Computed values

Crystal & Space group & Case & Method & Acoustic phonons' share of the electrons' resistance, to the nearest 5% [%] & Electrons' density-of-states mass on HSE06's bands [mₑ] \\
\hline
Ga3AlP4 & I-42m & carriers: electrons & PBEsol, with HSE06's band energies & 25 & 1.32 \\